Computed values

Compound & System & Method & Work function φ [eV] \\
\hline
orthorhombic SrNbO$_{3}$(100) surface & 8.5 Å film & HSE06 & 2.69 \\